First-principles data

At the DFT-LDA level, MgScIrPt in P4mm (remark: doubtful) shows a mean Fermi velocity of 4.116 10⁵ m/s.
According to r²SCAN, CuAg3 in Pm-3m (on the lattice of PdAg3) (remark: doubtful) has a mean Fermi velocity of 10.21 10⁵ m/s.
According to vdW-DF3-opt1, hcp palladium in P63/mmc (remark: doubtful) has a mean Fermi velocity of 2.286 10⁵ m/s.
At the r2SCAN+rVV10 level, Ti2WPt in Fm-3m shows a mean Fermi velocity of 3.580 10⁵ m/s.
According to WC, CrB-type zirconium monosilicide (remark: doubtful) has a mean Fermi velocity of 4.723 10⁵ m/s.
At the r2SCAN+rVV10 level, BaPd2Ge in R-3m (remark: doubtful) shows a mean Fermi velocity of 5.866 10⁵ m/s.
At the GGA-PBEsol level, Hf2TiRh in P4/mmm (on the lattice of Hf2ZrRh) (remark: doubtful) shows a mean Fermi velocity of 2.506 10⁵ m/s.
According to AM05, PdCd in Pm-3m (on the lattice of PdIn) (remark: doubtful) has a mean Fermi velocity of 7.841 10⁵ m/s.
At the r2SCAN+SOC level, MgRh2In in Fm-3m (remark: doubtful) shows a mean Fermi velocity of 7.220 10⁵ m/s.
At the rSCAN level, LaLuS2 in R3m (remark: doubtful) shows a mean Fermi velocity of 3.780 10⁵ m/s.
At the GGA-PBEsol level, TiPd in P4/nmm shows a mean Fermi velocity of 2.681 10⁵ m/s, a Drude plasma energy (mean over directions) of 4.354 eV, a Drude plasma energy (in the basal plane) of 4.753 eV, a Drude plasma energy (along c) of 3.420 eV, a resistivity times mean free path, ρλ (mean over directions) of 10.21 10⁻¹⁶ Ω m² and a resistivity times mean free path, ρλ (in the basal plane) of 8.633 10⁻¹⁶ Ω m².
According to rSCAN, Au3Ge in Pm-3m (remark: doubtful) has a mean Fermi velocity of 9.845 10⁵ m/s.
At the PBEsol+SOC level, GaSn in P-6m2 (remark: doubtful) shows a mean Fermi velocity of 12.66 10⁵ m/s.
At the GGA-PBEsol level, PtGe2 in Fm-3m (on the lattice of PtSn2) (remark: doubtful) shows a mean Fermi velocity of 7.131 10⁵ m/s.
At the optB88-vdW level, Ti3Te in Pm-3m (remark: doubtful) shows a mean Fermi velocity of 2.330 10⁵ m/s.
At the r2SCAN+rVV10 level, SnCoGe in F-43m (remark: doubtful) shows a mean Fermi velocity of 6.039 10⁵ m/s.
At the r²SCAN level, InAuSb2 in Cmmm (remark: doubtful) shows a mean Fermi velocity of 6.861 10⁵ m/s.
At the HSE level, YZr2Al in P4/mmm (remark: doubtful) shows a mean Fermi velocity of 2.821 10⁵ m/s.
At the GGA-PBEsol level, PdAuSn2 in P-3m1 (remark: doubtful) shows a mean Fermi velocity of 9.378 10⁵ m/s.
At the MS2 level, W2RuPt in P4/mmm shows a mean Fermi velocity of 6.406 10⁵ m/s.
According to optB88-vdW, ZrS in P4/nmm (+1.6% biaxial strain in the (110) plane) (remark: doubtful) has a mean Fermi velocity of 4.399 10⁵ m/s.
According to HSE, Rh3Zn in P4/mmm (remark: doubtful) has a mean Fermi velocity of 4.761 10⁵ m/s.
According to GGA-PBEsol, HfTi2In in P4/mmm (remark: doubtful) has a mean Fermi velocity of 2.193 10⁵ m/s.
At the WC level, MgLa in P4/nmm (remark: doubtful) shows a mean Fermi velocity of 3.675 10⁵ m/s.
According to r²SCAN, In2SnPb in I-4m2 (remark: doubtful) has a mean Fermi velocity of 10.05 10⁵ m/s.
According to DFT-LDA, Y2InGa in Amm2 (remark: doubtful) has a mean Fermi velocity of 2.847 10⁵ m/s.
At the r²SCAN level, RuAg3 in P-6m2 (remark: doubtful) shows a mean Fermi velocity of 6.678 10⁵ m/s and a largest spin moment on one atom of 1.466 μB.
According to HSE, Ni2CuGa in P4/mmm (remark: doubtful) has a mean Fermi velocity of 5.840 10⁵ m/s.
According to MN15-L, Pd2FeAu in P4/mmm (remark: doubtful) has a mean Fermi velocity of 5.219 10⁵ m/s.
At the MS-PBEl level, Ru2RhNi in P2/m shows a mean Fermi velocity of 3.694 10⁵ m/s.
According to HSE, ZnAgAl2 in P4/mmm (remark: doubtful) has a mean Fermi velocity of 11.59 10⁵ m/s.
According to r2SCAN+rVV10, Sc2RuIr in P4/mmm (on the lattice of Sc2RuNi) has a mean Fermi velocity of 7.344 10⁵ m/s.